Computed values

| compound | space group | system | theory | remark | result |
|---|---|---|---|---|---|
| F-covered Si(100)-p(2×1) with all dimers doubly occupied (one F per dimer Si) | - | reacted SiHMe3 (split into C3H9FSi (with F from the slab, with no bond to the surface) and H (on Si)), surface coverage 0.85 nm⁻² | r²SCAN on r²SCAN+rVV10 geometries | other products may be lower | adsorbate-induced vacuum level shift relative to the adsorbate-free surface -0.99 eV |
| pair of neutral Cd and W atoms in vacuum | - | b = 0 trajectory on the lowest electronic state found, as a function of relative translational energy | scalar-relativistic Hartree-Fock | not checked against measurements; lacks spin-orbit coupling, which matters here | classical turning point at 1 eV 2.459 Å; classical turning point at 3 eV 2.189 Å; classical turning point at 10 eV 1.862 Å; classical turning point at 30 eV 1.555 Å; classical turning point at 100 eV 1.231 Å |
| N2 adsorbed on Ge(100)-(2×1), with one H on each dimer atom | - | coverage 0.78 per nm², intact | RPBE-D3//r²SCAN+rVV10 | not checked against measurements | adsorption energy E$_{ads}$ (negative = exothermic) -0.11 eV |
| one manganese atom on an unsupported 1H-MoSe$_{2}$ monolayer with a pair of selenium vacancies stacked directly above one another in the two faces | - | - | r²SCAN+rVV10 | this method missed its lab check; the top is a crossing of two electronic states | saddle-point energy for passing through, measured from the free-atom limit -0.76 eV; energy relative to bulk Mn at the transition state for passing through 2.70 eV; relative energy of the pass-through transition state (zero: adatom on pristine sheet) 0.13 eV |
| c-boron arsenide | - | magnesium incorporated on the boron sublattice, q = -1, n$_{def}$ = 1 × 10²⁰ cm⁻³, no scattering by free carriers | PBEsol (partly with r²SCAN force constants) + T-matrix and Boltzmann transport | the same calculation in r2SCAN missed its lab check on dopants that give free carriers | average rate of phonon scattering by defects at 1.5 THz 0.89 ns⁻¹; average rate of phonon scattering by defects at 2 THz 4.0 ns⁻¹; average rate of phonon scattering by defects at 3 THz 230 ns⁻¹; average rate of phonon scattering by defects at 4 THz 120 ns⁻¹; average rate of phonon scattering by defects at 6 THz 71 ns⁻¹; average rate of phonon scattering by defects at 8 THz 56 ns⁻¹ |
| gaseous Si(CH2Ph)Cl3⁻ | - | doublet, anion of: (benzyl)trichlorosilane | ωB97X-D3(BJ) | - | θ$_{max}$(Cl–Si–Cl) 158 degrees |
| O* + HI* → OH* + I* on IrSi(011) (Si termination, cell axes b < a < c) | - | - | optB88-vdW//rev-vdW-DF2 | not checked against measurements | ΔE$_{rxn}$ (species adsorbed separately) -2.41 eV |
| gaseous SnCl2(NCMe) | - | name: (acetonitrile)dichlorotin | binary-encounter-Bethe (BEB) theory on Hartree-Fock orbitals with an ωB97M-V threshold | not checked against measurements | electron-impact ionisation rate coefficient for Maxwellian electrons at kT = 2 eV 4.1e-16 m³/s; electron-impact ionisation rate coefficient for Maxwellian electrons at kT = 3 eV 3.4e-15 m³/s; electron-impact ionisation rate coefficient for Maxwellian electrons at kT = 5 eV 2.2e-14 m³/s; electron-impact ionisation rate coefficient for Maxwellian electrons at kT = 10 eV 1.1e-13 m³/s |
| a-Si$_{3}$N$_{4}$ with 4.3 NH$_{2}$/nm² and 4.3 NH/nm² | - | N atom (bonded to H and 2 C, and to Si of the surface; donating an H bond to N) of intact adsorbed HNMe2, surface coverage 0.86 nm⁻² | PBEsol ΔSCF on r²SCAN+rVV10 geometries | not checked against measurements; one small patch, and a learned potential made the glass; the surface is metastable, as it has a lower form | core-level N 1s binding-energy shift (relative to N bonded to H and 2 C in gaseous HNMe2) -0.83 eV |
| x = 1.75 composition of a-SiOₓ modeled by Si$_{40}$O$_{70}$ | - | reaction Si-Si + H2O → Si-OH + H-Si of one molecule with one Si-Si bond, at one 2.35 Å bond picked for a low product and as typical, with the attacked Si bonded to 3 O and 1 Si, and the leaving Si to 3 O and 1 Si at angles of 102°, 103° and 132° to the bond | rev-vdW-DF2 on r²SCAN+rVV10 geometries | not checked against measurements; the glass is a bond-switching model | pre-reactive complex energy relative to the separated reactants (free molecule and empty glass) -0.53 eV |
| bare Ru(0001) | - | reaction SiH2* → SiH* + H* (further dissociation; following SiH4 → SiH3* + H* and then SiH3* → SiH2* + H*; the grafted Si is bonded to three Ru of the surface), 1.01 nm² cell | r²SCAN+rVV10 | a ligand had already left the adsorbed group, unlike in the equation; the saddle may be that of another motion; the starting fragment isn't quite the equation's | Bader partial charge of the reacting ruthenium atom at the transition state -0.07 e; Bader partial charge of the reacting silicon atom at the transition state 0.79 e; Bader partial charge of the reacting hydrogen atom at the transition state -0.33 e |
| titanium disilicide (TiSi$_{2}$) | Cmcm, #63 | randomly distributed Ti_Si substitutional defects, defect-to-lattice-site ratio 3.0:100, corresponding to 5% of the silicon positions | PBEsol | - | minimum interatomic distance r$_{min}$ for Ti-Ti pairs 2.61 Å; smallest separation between any titanium atom and its nearest silicon neighbour 2.46 Å; minimum interatomic distance r$_{min}$ for Si-Si pairs 2.34 Å |
| amorphous Ga-Zn oxide (Ga:Zn = 5:1) | - | O atom (bonded to 3 Ga; 2.78 Å from the defect) at an O vacancy holding one H (charge -1; as H on metal; the missing O was bonded to 3 Ga; nearest metals Ga at 1.5 Å, Ga at 1.7 Å, Ga at 1.9 Å, Ga at 3.3 Å and Ga at 3.5 Å) | r2SCAN | such values missed their lab check; a learned potential made the glass; metals trap two of the electrons, and in HSE06 such forms are almost never as stable as charge +1 | ¹⁷O quadrupolar coupling constant C_Q 4.93 MHz; electric field gradient asymmetry parameter 0.47 |
| non-crystalline SiO$_{2}$ bearing 4.1 fluorine atoms per nm² | - | etch step (*O)2SiF2 + HF(g) + NH3(g) → (*O)SiF3 + *OH + NH3(g) (HF breaking the Si-O back bond, with NH3 as the proton's relay), at the silicon atom that originally has 1.56 and 1.58 Å Si-F bonds and 1.60 and 1.61 Å Si-O bonds, losing the 1.61 Å bond, 1.45 nm² per cell | HSE06-D3(BJ)//r²SCAN+rVV10 | r2SCAN+rVV10 missed its lab check on barriers; a barrierless path may exist; a higher saddle may lie on the way; a lower adsorbed state, with the proton already passed, may exist; one patch of a glass that a learned potential made; one site of one small amorphous model; the saddle covers only a later part of the step; the surface is metastable, as it has a lower form | intrinsic activation barrier (referenced to the adsorbed reactants) 0.25 eV; overall energy barrier (largest increase from any state to a subsequent one, including desorption) 0.91 eV |
| amorphous 10:1:1 indium-gallium-zinc oxide | - | In atom (neighbours O at 2.12, 2.18, 2.19, 2.19 and 2.44 Å; H at 1.78 Å; nearest metal Ga at 3.19 Å; 1.78 Å from the defect) at interstitial H (charge -1; as H on metal; nearest metals In at 1.8 Å, In at 2.0 Å, Ga at 3.2 Å, In at 3.3 Å and Zn at 3.5 Å) | HSE06 on r²SCAN geometries | such values missed their lab check, which had only other elements; a learned potential made the glass; usually not the lowest form at this charge | ¹¹⁵In NMR quadrupolar coupling parameter C_Q -229 MHz; electric field gradient asymmetry parameter 0.67 |
| gaseous LiCl | - | name: lithium chloride | PBE0-D3(BJ)//ωB97X-D3(BJ) | not checked against measurements | first vertical ionization energy 9.94 eV; adiabatic IE 9.65 eV; vertical electron affinity 0.64 eV; first VDE of the corresponding monoanion 0.72 eV |
| pristine aluminum (111) substrate | - | Zn atom (bonded to 2 C, and to 2 Al of the surface) of intact adsorbed ZnEt2, surface coverage 0.91 nm⁻² | r²SCAN on r²SCAN+rVV10 geometries | at best metastable, as a reacted form is lower | ground-state QTAIM charge of Zn 0.18 e; Bader charge on core-ionised Zn, counting the hole's positive charge 0.27 e; number of electrons gained by the adsorbate on core-hole formation from Bader analysis, which overestimates the charge transfer 0.98 |
| aqueous conversion of [TaO(C6H4O2)(OH)2(H2O)]⁻ (distorted octahedral, singlet, ligand bound by 2 phenolic O) to [Ta(C6H4O2)(OH)4]⁻ (octahedral, singlet, ligand bound by 2 phenolic O) | - | balanced by liquid water; ligand, in any protonation state: catecholate | PBE0-D3(BJ)/SMD//B3LYP-D4 with no outer waters | not checked against measurements | change in standard Gibbs free energy at 25 °C -1.3 kJ/mol |
| 4H-silicon carbide | - | tungsten interstitial, 4H polytype, charge +2, atom: Si with 3 C at 1.76 to 1.92 Å and 1 W at 2.24 Å, 2.2 Å from the defect | r2SCAN | - | Si Bader charge q (ground state) 2.50 e; Si Bader charge variation ΔQ with respect to the perfect lattice -0.23 e |
| N occupying the oxygen site in a-In$_{2}$O$_{3}$ | - | fourfold oxygen site, In–O bonds of 2.06, 2.08, 2.19 and 2.24 Å before substitution, ε$_{F}$ at the CBM, ½N$_{2}$ and ½O$_{2}$ as references | DD-PBE0 | a learned potential made the glass; not checked against measurements, and a related check on crystals missed; one site in one model | E$_{form}$, charge state +1 5.79 eV; E$_{form}$, charge state -1 4.18 eV |
| SiMe3(NHSiMe3) adsorbed on bare RuAl(110) | - | non-dissociative adsorption, θ = 1.00 nm⁻² | r²SCAN+rVV10 | at best metastable, as a reacted form is lower in r2SCAN+rVV10 | E$_{def}$,surf 0.04 eV; deformation energy of the adsorbate 0.16 eV; adsorbate-surface interaction energy relative to the deformed fragments -1.35 eV; dispersion component of the adsorption energy from the nonlocal correlation functional -0.68 eV |
| pair of neutral Be and Hg atoms in vacuum | - | different orbitals for different spins, lowest state found | scalar-relativistic Hartree-Fock | unlike r2SCAN's | number of spin-up minus spin-down electrons with the atoms 1.6 Å apart 2 |
| amorphous In-Ga-Zn oxide (In:Ga:Zn = 1:2:1) | - | O atom (neighbours Ga at 1.86 Å (which has 3 O), Ga at 1.99 Å (6 O), In at 2.11 Å (6 O), In at 2.57 Å (5 O); 2.87 Å from the defect) at an O vacancy holding one H (charge 0; as H on metal; the missing O was bonded to 2 Ga and 1 Zn; nearest metals Ga at 1.6 Å, Zn at 2.1 Å, Ga at 2.3 Å, Ga at 3.1 Å and Zn at 3.1 Å) | r2SCAN | a learned potential made the glass; this form is never the stable one in HSE06 | spin-up minus spin-down s-electron count in the atomic PAW sphere 0.004 electrons; p-projected spin density integrated over the atomic PAW sphere 0.058 electrons |
| amorphous Al$_{2}$O$_{3}$/amorphous SiO$_{2}$ heterostructure | - | O atom (bonded to 4 Al at 1.80 to 2.13 Å; 2.4 Å into the amorphous Al2O3 from the interface) in a stack | PBEsol ΔSCF on HSE06 geometries | atoms' shifts narrowly missed their lab check; one small model of the interface | O 1s binding energy shift relative to the average inside the amorphous Al$_{2}$O$_{3}$ 0.02 eV; initial-state ΔBE(O 1s) vs. mean line in the a-Al$_{2}$O$_{3}$ interior 0.28 eV; final-state contribution to the O 1s core-level shift relative to the mean line inside the amorphous Al$_{2}$O$_{3}$ -0.26 eV |